DFT results

Within DFT-LDA, PbMnTe2 (space group C2/m) is found to have a theoretical band gap E_g of 0.00 eV. rhombohedral KAsF6 (space group R-3) (-3% uniaxial strain along [11-20]) was studied in DFT (PBE), where its theoretical min. direct gap equals 4.864 eV. Within DFT (PBE), MgFeCr4O8 (space group Imm2) is found to have an a-axis lattice constant of 5.971 Å, a b of 5.987 Å, a unit cell dimension c of 8.266 Å, a ρ of 4.676 g cm⁻³, an average nearest-neighbor distance of 1.986 Å and a minimum distance from Fe to its nearest neighbors of 1.972 Å. YAlO3 (space group R32) was studied in DFT (PBEsol), where its a-axis lattice constant equals 5.335 Å, its unit cell dimension c equals 13.77 Å, its ρ equals 4.812 g cm⁻³, its average nearest-neighbor distance equals 2.007 Å, its minimum distance from Y to its nearest neighbors equals 2.133 Å and its maximum distance from Y to its first-shell neighbors equals 2.380 Å. In the lab, YAlO3 (orthorhombic perovskite, Pnma) shows a density of 5.35 g/cm³.